Calculated properties

Within DFT-r2SCAN, Rh5Ir3 in Pmm2 is found to have a reflectance (450 nm) of 78 %, a reflectance (550 nm) of 81 %, a reflectance (633 nm) of 80 % and a reflectance (650 nm) of 80 %. Within DFT-r2SCAN, CoAl3 in C2/m is found to have a reflectance (450 nm) of 52 %, a reflectance (550 nm) of 49 %, a reflectance (633 nm) of 49 % and a reflectance (650 nm) of 49 %. LaSc5Ag4 in P4/mmm was studied in DFT-r2SCAN, where its reflectance (450 nm) equals 45 %, its reflectance (550 nm) equals 52 %, its reflectance (633 nm) equals 57 % and its reflectance (650 nm) equals 57 %. NbReSi in P-62m was studied in DFT-r2SCAN, where its reflectance (450 nm) equals 54 %, its reflectance (550 nm) equals 56 %, its reflectance (633 nm) equals 52 % and its reflectance (650 nm) equals 51 %. Within DFT-r2SCAN, NiPtCuAl in F-43m is found to have a reflectance (450 nm) of 52 %, a reflectance (550 nm) of 55 %, a reflectance (633 nm) of 53 % and a reflectance (650 nm) of 55 %. Ti2Rh9Zn in P4/mmm was studied in DFT-r2SCAN, where its reflectance (450 nm) equals 66 %, its reflectance (550 nm) equals 66 %, its reflectance (633 nm) equals 69 % and its reflectance (650 nm) equals 69 %. NbPd2Al3 in P4/mmm was studied in DFT-r2SCAN, where its reflectance (450 nm) equals 44 %, its reflectance (550 nm) equals 56 %, its reflectance (633 nm) equals 59 % and its reflectance (650 nm) equals 59 %. Ag2Au4Sn in Cmmm was studied in DFT-r2SCAN, where its reflectance (450 nm) equals 61 %, its reflectance (550 nm) equals 74 %, its reflectance (633 nm) equals 78 % and its reflectance (650 nm) equals 79 %. Within DFT-r2SCAN, MnCoGe in P4/nmm is found to have a reflectance (450 nm) of 51 %, a reflectance (550 nm) of 53 %, a reflectance (633 nm) of 58 % and a reflectance (650 nm) of 58 %. Ba5Sn4 in C2/m was studied in DFT-r2SCAN, where its reflectance (450 nm) equals 44 %, its reflectance (550 nm) equals 43 %, its reflectance (633 nm) equals 43 % and its reflectance (650 nm) equals 43 %. Within r2SCAN+rVV10, TiNbSe4 in C2/m is found to have a reflectance (450 nm) of 26 %, a reflectance (550 nm) of 31 %, a reflectance (633 nm) of 41 % and a reflectance (650 nm) of 43 %. Within DFT-r2SCAN, Pd7AgTe2 in I4/mmm is found to have a reflectance (450 nm) of 56 %, a reflectance (550 nm) of 61 %, a reflectance (633 nm) of 58 % and a reflectance (650 nm) of 58 %. HfNiPdZn in I-4m2 was studied in DFT-r2SCAN, where its reflectance (450 nm) equals 53 %, its reflectance (550 nm) equals 53 %, its reflectance (633 nm) equals 55 % and its reflectance (650 nm) equals 55 %. SrPt2P2 in P4/nmm was studied in DFT-r2SCAN, where its reflectance (450 nm) equals 35 %, its reflectance (550 nm) equals 46 %, its reflectance (633 nm) equals 55 % and its reflectance (650 nm) equals 56 %. Within DFT-r2SCAN, Mg2Rh5GaSi2 in P4/mbm is found to have a reflectance (450 nm) of 44 %, a reflectance (550 nm) of 51 %, a reflectance (633 nm) of 54 % and a reflectance (650 nm) of 54 %. ScHfAl in I4mm was studied in DFT-r2SCAN, where its reflectance (450 nm) equals 48 %, its reflectance (550 nm) equals 51 %, its reflectance (633 nm) equals 60 % and its reflectance (650 nm) equals 59 %. Within DFT-r2SCAN, Sr2AuZn3Ge4 in P-4m2 is found to have a reflectance (450 nm) of 53 %, a reflectance (550 nm) of 48 %, a reflectance (633 nm) of 46 % and a reflectance (650 nm) of 47 %. Within DFT-r2SCAN, YRuB4 in Pbam is found to have a reflectance (450 nm) of 43 %, a reflectance (550 nm) of 43 %, a reflectance (633 nm) of 43 % and a reflectance (650 nm) of 43 %. Within DFT-r2SCAN, Ru2WAl in Fm-3m is found to have a reflectance (450 nm) of 58 %, a reflectance (550 nm) of 53 %, a reflectance (633 nm) of 49 % and a reflectance (650 nm) of 49 %. Within DFT-r2SCAN, SrPdAl11 in C2/m is found to have a reflectance (450 nm) of 78 %, a reflectance (550 nm) of 77 %, a reflectance (633 nm) of 77 % and a reflectance (650 nm) of 78 %. Within DFT-r2SCAN, MgPd3Au4 in C222 is found to have a reflectance (450 nm) of 53 %, a reflectance (550 nm) of 58 %, a reflectance (633 nm) of 61 % and a reflectance (650 nm) of 61 %. Pd3Se2 in Cmcm was studied in DFT-r2SCAN, where its reflectance (450 nm) equals 44 %, its reflectance (550 nm) equals 58 %, its reflectance (633 nm) equals 66 % and its reflectance (650 nm) equals 68 %. Ba2PdCu2 in C2/m was studied in DFT-r2SCAN, where its reflectance (450 nm) equals 42 %, its reflectance (550 nm) equals 42 %, its reflectance (633 nm) equals 47 % and its reflectance (650 nm) equals 48 %. cubic GeSe was studied in DFT-r2SCAN, where its reflectance (450 nm) equals 69 %, its reflectance (550 nm) equals 77 %, its reflectance (633 nm) equals 69 % and its reflectance (650 nm) equals 68 %.